With PBEsol, we obtain for the 8-formula-unit SrTiO₃ perovskite supercell with 4 Ca substituted for Sr (one quasi-random atomic arrangement, (111) film strained +2% along both in-plane directions, symmetry P1, pseudo-cubic axes a, b, c from shortest to longest) (remark: not checked against measurements) a lattice parameter a of 3.877 Å, a cell length b of 3.896 Å, a c-axis lattice constant of 3.932 Å and a V/Z of 59.33 Å^3.
With HSE06, we obtain for N on O's site next to interstitial Na in α-quartz SiO2 [P3221] (charge +1, spin 1/2, about C1 symmetry, nucleus: N with 2 Si at 1.72 to 1.73 Å and 1 Na at 2.43 Å, part of the defect and with the most spin) an isotropic ¹⁴N hfcc of 24.6 MHz, an axial part b of the ¹⁴N hyperfine interaction (A∥ = a_iso + 2b) of 40.0 MHz, a C_Q(¹⁴N) of 5.68 MHz, a nuclear quadrupole coupling asymmetry η of 0.56, a net spin within the atom's Voronoi cell of 0.880 electrons and an atomic s spin population ρ_s (PAW sphere) of 0.020 electrons.
With r2SCAN+rVV10//rev-vdW-DF2, we obtain for the reaction SiF2I* → SiF2* + I* on Si-terminated Mo5Si3(110) (remark: the same calculation in rev-vdW-DF2 missed its lab check) an activation energy from the adsorbed reactant of 0.24 eV.
Calculations on an Au monomer at a close-packed step on V(110) with transition-state theory on RPBE with PBEsol's prefactor (remark: the same calculation in r2SCAN+rVV10 missed its lab check on barriers; the program warned about an electronic state) yield a rate constant k(25 °C) per path for descent of the step by hopping of 5200 s⁻¹, a rate constant k(100 °C) per path for descent of the step by hopping of 250000 s⁻¹, a rate constant k(250 °C) per path for descent of the step by hopping of 2.1e+07 s⁻¹ and a rate constant k(400 °C) per path for descent of the step by hopping of 2.5e+08 s⁻¹.
With harmonic transition-state theory on optB88-vdW//rev-vdW-DF2, we obtain for the bond-breaking step MoO₂F₂* → MoOF₂* + O* on fluorine-precovered molybdenum (110), 10.7 F nm⁻² (simulation cell of 1.12 nm² in the surface plane) (remark: the same calculation in rev-vdW-DF2 missed its lab check on clean surfaces' barriers; the layer has a lower arrangement that the search missed; the layer rearranges into a higher form than its reference, and a lower one may exist; only an estimate, as no saddle converged; may be too fast, as any rise to the separated fragments isn't counted) a log10 of the unblocked reaction probability per gas-surface encounter at 300 °C (no blocking by the layer) of 0.0.
With RPBE on r2SCAN geometries, we obtain for Co diffusing by the vacancy mechanism in RhAl [Pm-3m] (Rh sublattice, paired with V_Rh, rich limits at the elemental references or the onset of spontaneous vacancy formation, other compounds not considered) (remark: the same calculation in r2SCAN missed its lab check; an upper bound; diffusion in real samples may be far faster) a Rh-rich activation energy for diffusion via equilibrium vacancies of 4.74 eV and an Al-rich activation energy for diffusion via equilibrium vacancies of 3.15 eV.
Calculations on a surface O atom (bonded to H and Hf, and to Ta of the adsorbate; donating an H bond to O; 0.1 Å below the adsorbate-free surface's top heavy atom) beside intact adsorbed Ta(NMe2)5 on amorphous HfO2 with 6.7 OH per nm² (coverage 0.84 per nm²) with r2SCAN on r2SCAN+rVV10 geometries (remark: one small patch, and a learned potential made the glass; a bond of the surface opens) yield an initial-state Bader charge of O (no core hole) of -1.33 e and a Bader atomic charge q(O) in the core-hole final state, hole charge counted of -0.82 e.
Calculations on a surface Zn atom (bonded to 3 O, and to S of the adsorbate; 1.2 Å below the adsorbate-free surface's top heavy atom) beside the adsorbed product of the step OH* + H2S → SH* + H2O on hydroxylated (0001) surface of wurtzite ZnO with 5.6 bridging OH groups per nm² (0.92 nm⁻² coverage) with HSE06 ΔSCF on r2SCAN+rVV10 geometries (remark: its lab check passed, but had no case like this; the slab has an unscreened polarization field; the slab's own field lowers the top's lines by roughly 0.2 eV against the substrate's; the product may have lower forms) yield a Zn 2p3/2 binding energy shift relative to the substrate peak of -0.13 eV.
Calculations on a substitutional S impurity complexed with a substitutional Al impurity (S_Ge–Al_Ge) in alpha-Ge (lowest-energy structure taken separately for each charge) with DD-r2SCAN yield a min eig(P_ij), elastic dipole tensor, q = +1, E_F − E_VBM = 0 (positive for expansion) of -0.1 eV, an intermediate principal value of the elastic dipole tensor (positive = expansive) for charge state +1, Fermi level at the VBM of 1.7 eV and a largest principal value of the elastic dipole tensor in charge state +1 with the Fermi level at the VBM (positive for lattice expansion) of 1.7 eV.
Calculations on the recoil ejection of SiH2 from the surface of initially bare Si(100), with buckled dimers (p(2×2)), then modified (added H: 8.5 per nm²) (kick along the outward normal to the group SiH2 as a whole, which has 2 Si-Si bonds to the surface and whose Si lies 1.28 Å below the highest atom, 1.18 nm² cell at 0 K) with r²SCAN yield an average Si–Si bond distance to the substrate before the kick of 2.35 Å, an average intra-group Si-H bond length before the kick of 1.49 Å and an initial net Bader charge of the group of 0.00 e.
With rev-vdW-DF2, we obtain for an ordered monolayer of the alcohol C18H38O (R-OH → RO* + H*, R = octadecyl, H* on a surface anion) on clean MgO(100) surface (4.55 × 10¹⁴ molecules/cm², 2 per cell) (remark: protons moved, so the layer isn't quite the equation's product) a number of gauche dihedrals in the tail chains of 0 per cell, a mean count of surface attachment bonds of 1 per molecule and a mean bond length between adsorbate O and surface Mg of 2.08 Å.
Calculations on a Mn substitutional on Ga complexed with a Ca substitutional on Ga (Mn_Ga–Ca_Ga) in wurtzite GaN [P6₃mc] (charge +1, spin 1, about Cs symmetry, nucleus: Ga with 4 N at 1.92 to 2.03 Å, 3.2 Å from the atom with the most spin, mean of 2 alike) with PBEsol on HSE06 geometries (remark: the isotropic part lacks core polarization) yield an isotropic hyperfine parameter a(⁶⁹Ga) of 29.8 MHz and a Ga-69 dipolar hyperfine constant A_dip (A∥ = A_iso + 2A_dip) of 2.55 MHz.
With optB88-vdW on rev-vdW-DF2 geometries, we obtain for an ordered monolayer of the carboxylic acid C13H10O2 (R-COOH → RCOO* + ½ H2, R = biphenyl-4-yl) on bare Au(111) substrate (3.43 × 10¹⁴ molecules/cm², 1 per cell) (remark: this kind of calculation missed its lab check; such changes were mostly too negative; noisy by about 0.05 eV; without the herringbone reconstruction) a ΔWF upon coating of -0.61 eV.
Calculations on an Ag atom occupying an Ti site in amorphous Ti₄₂Si₈N₅₀ (unweighted average over sites) with PBEsol on r2SCAN geometries (remark: not checked against measurements; a learned potential made the glass; other atoms move most in some hops; only 2 sites gave a value; sites were chosen for an easy hop of the host's atom) yield a relative activation energy for vacancy hopping vs Ti (barrier difference less binding) of -0.49 eV.
Calculations on the reaction TiCpCl2* → TiCl2* + (Cp)* on Si-terminated TiSi(210) (axes b < c < a) with harmonic transition-state theory on r2SCAN+rVV10//rev-vdW-DF2 (remark: the same calculation in rev-vdW-DF2 missed its lab check on barriers; DFT didn't follow the whole path) yield a log10 of the forward rate constant in s⁻¹ at 200 °C of 0.5, a log10 of the forward rate constant in s⁻¹ at 300 °C of 2.8, a log10 of the forward rate constant in s⁻¹ at 400 °C of 4.4 and a base-10 logarithm of the per-site reverse rate constant in s⁻¹ at 300 °C and unit coverages of 8.9.
Calculations on the aqueous cleavage of the Ge-Ge bond of Ge(OH)3-GeH3 (a cluster model of germanium) by HF with H3O⁺ (3 further explicit waters, etchant at 1 mol/L, its parts already together, an alternative to the lowest path found, associative path) with ωB97M-V/C-PCM//B3LYP-D4 (remark: this method missed its lab check; ωB97M-V's barriers for Ge and SiGe are far above those from measured etch rates) yield an effective activation Gibbs energy at 25 °C (maximum rise above the lowest preceding minimum, reactants included) of 206.3 kJ mol⁻¹.
Calculations on near-interface Mg_Ga in an a-SiO₂/a-InGaZnO₄ stack (z = 2.7 Å into amorphous InGaZnO₄, with z = 0 at interface 1) with r²SCAN (remark: one site in one model; shallow levels aren't counted) yield an equilibrium charge state for E_F = E_VBM of a-InGaZnO₄ of 1 e and a thermodynamically stable charge state for E_F at the a-InGaZnO₄ CBM of -1 e.
Calculations on aqueous [TiCl₃(OH)(H₂O)₂] + e⁻ = [TiCl₃(OH)(H₂O)₂]⁻ with r2SCAN-D4/SMD//B3LYP-D4 with 12 explicit outer waters (remark: the method's mean absolute error on like measurements is 0.30 V) yield a standard electrode potential relative to the standard hydrogen electrode (SHE) of -0.40 V.
With RPBE//rev-vdW-DF2, we obtain for the reaction CH3OH* → CH2OH* + H* on Ir(111) precovered with 9.7 O per nm² (1.03 nm² cell) (remark: not checked against measurements; the layer rearranges into a higher form than its reference, and a lower one may exist; the search may have missed a lower arrangement of the layer) a ΔE_r (each adsorbed species calculated separately) of 0.77 eV.
With RPBE ΔSCF on r2SCAN+rVV10 geometries, we obtain for a Si atom (bonded to 2 H and 2 Cl, and to N of the surface) of intact adsorbed SiH2Cl2 on clean, distorted cubic TaN(100) surface (0.65 nm⁻² coverage) (remark: its lab check passed, but had no case like this; the thin slab distorts; the surface is metastable, as it has a lower form; the slab is probably too thin, so it may be 0.4 eV off; at best metastable, as a reacted form is lower) a Si 2p3/2 binding energy (referenced to the Fermi level, calibrated to one measured line) of 102.05 eV.
Calculations on the removal of one surface atom as PdBr2(g) on Pd(111) surface carrying 7.6 adsorbed bromine atoms per nm², with no termination before adsorption (lateral cell area of 0.79 nm²) with r2SCAN+rVV10 (remark: not checked against measurements; a rebuilt layer, which a real surface needn't reach; an upper bound; its electronic state is in doubt; r2SCAN+rVV10's magnetism here may be an artefact) yield an energy required for removal at the least strongly held site found, any ligands being taken from the surface of 3.13 eV.
Calculations on RhH(CO)₄* + O* → RhH(CO)₃* + CO₂* over Rh(111) at an O precoverage of 10.2 per nm² (simulation cell of 1.57 nm² in the surface plane) with optB88-vdW//rev-vdW-DF2 (remark: the same calculation in rev-vdW-DF2 missed its lab check on clean surfaces' barriers; the barrier may be too high, as the path starts above the reactants' lowest state; the clean surface's cell may differ in width; the clean surface's value is doubtful) yield a change in transition-state energy from the clean surface, with both energies relative to the gas of 3.24 eV.
Calculations on the band of the skeletal bend at N bonded to two C and Ti (mixed with the skeletal bend at Ti bonded to three N, two O and three Ru; 2 modes per cell) at the reacting site after the step Ti(NMe2)4 → Ti(NMe2)3* + NMe2* on Ru(0001), with a quarter layer of O in hcp hollows (2×2) (1.0 nm² cell) with r2SCAN+rVV10 (remark: such values missed their lab check in r2SCAN+rVV10; the product may have lower forms) yield an intensity-weighted mean harmonic frequency of 352 cm-1 and a harmonic wavenumber with deuterium substituted for hydrogen of 321 cm-1.
Calculations on an O atom (bonded to 3 Ga; 1.81 Å from the defect) at interstitial H (charge +1; as a hydroxyl; nearest metals Ga at 2.4 Å, Ga at 2.5 Å, Ga at 2.8 Å, Ga at 3.0 Å and Ga at 3.1 Å) in Ga₂O₃ with an amorphous structure with HSE06 on r2SCAN geometries (remark: such values missed their lab check; a learned potential made the glass; includes a lasting rearrangement of the glass) yield a ¹⁷O quadrupole coupling constant (C_Q) of -4.57 MHz.